Calculated properties

1. Au3Ag4In5 (Cm): PBE mean atomic volume 21 Å^3/atom
2. Sn3SiO8 (P2): r2SCAN ΔH_mix relative to SnO2 (Pbcn) and SiO2 (Pbcn) 63.36 meV atom⁻¹
3. bcc indium(001) surface, 7.4 Å film: LDA calculated E_gap 0.0 eV [lab value: bulk In (I4/mmm): band gap = 0 eV (a metal, no gap)]
4. ordered K0.5Na0.5HS (Pm, monoclinic), neutral V_H defect (site 2 of 2), 36-atom cell, from the pure elements: PET-OMat-S (machine-learned potential) formation energy 1.2 eV
5. Al3InBP5 (Cm, monoclinic): rSCAN (remark: doubtful: it includes the strain energy of another functional's geometry) ΔH_mix relative to In4BP5 (Cm) and Al4BP5 (Cm) 5.903 meV atom⁻¹
6. PtSnMoSe6 (platinum tin molybdenum selenide) (R3, rhombohedral), free-standing 2D crystal, 2 layers: HSEsol (remark: doubtful: the cells may differ in a second way, such as a distortion that only some of them made, so their differences needn't come from the stated change) calculated E_gap 0.6 eV
7. GeSiO4 (Cmmm): PBEsol+D3(BJ) calculated E_gap 2.4 eV
8. RhPb2 intermetallic (I4/mcm, tetragonal), (101) facet, 4.4 Å film: PBEsol surface energy per unit area 0.8 J m⁻²
9. CaBe2Ge2 (calcium beryllium germanide) (Cmme, orthorhombic): revPBE density of states within about 0.4 eV of the Fermi energy 0.147 states/eV per atom
10. Mg2ZnO3 (magnesium zinc oxide) (P2/m, monoclinic), neutral Zn_Mg defect (site 3 of 3), 48-atom cell, from the pure elements: r2SCAN formation energy 2.9 eV
11. face-centered cubic cobalt(110) surface, 16.2 Å film: MEAM (force field) surface energy per unit area 2.1 J m⁻² [lab value: Co (Fm-3m): mean surface energy = 2.282 J/m² (high temperature, near melting point)]
12. ordered Ta0.5Nb0.5Co2 (F-43m, cubic), neutral Ta_Co defect, 24-atom cell, from the pure elements: PBEsol formation energy 0.7 eV
13. ordered Sc0.25In0.75N (Pm-3m, cubic): PW91 (remark: doubtful: it includes the strain energy of another functional's geometry) ΔH_mix relative to ScN (Fm-3m) and InN (Fm-3m) 56.58 meV atom⁻¹
14. ordered Ga0.25Al0.75 (Cmmm, orthorhombic), Si_Al defect (next to 8 Al and 4 Ga), 1 in 24: PBEsol density of states within about 0.4 eV of the Fermi energy 0.393 states/eV per atom
15. K2NiF4 (Fmmm), neutral K vacancy, 28-atom cell: PBEsol (remark: doubtful) calculated largest energy gap near the Fermi level 1.405 eV
16. ordered Sn0.25Ge0.25Si0.5O2 (P-1, triclinic): rigid-ion Morse (force field) mean atomic volume 9 Å^3/atom
17. WVO4 (Cmmm), (100) surface, 13.2 Å film: r2SCAN (remark: not the ground state; doubtful: it includes the strain energy of another functional's geometry) surface energy per unit area 1.1 J m⁻²
18. V2HfSi (vanadium hafnium silicide) (Fm-3m, cubic), (110) facet, 8.6 Å film: PBEsol (remark: doubtful) work function 3.3 eV
19. Ga2InN3 (gallium indium nitride) (P3m1, trigonal), Hg_In defect, 1 in 4: r2SCAN (remark: doubtful: it includes the strain energy of another functional's geometry) energy of substitution 3.6 eV
20. GeSn4SiN8 (Pm): r2SCAN (remark: doubtful: it includes the strain energy of another functional's geometry) ΔH_mix relative to GeSi5N8 (Pm) and GeSn5N8 (Pm) 37.26 meV atom⁻¹
21. Bi2OS2, free-standing 2D crystal: PBEsol lattice parameter a 3.915 Å, thickness between the outermost atoms 11.12 Å
22. NiWO4 (P2/c), (001) surface, 4.9 Å film: PBEsol CBM depth below vacuum 6.0 eV
23. Cs2MnHF5 (I4mm, tetragonal): PBE (remark: doubtful) hole conductivity effective mass (directional harmonic mean) 9.068 mₑ
24. Hf2ZrSSe5 (Cm, monoclinic): LDA hole conductivity effective mass (directional harmonic mean) 0.540 mₑ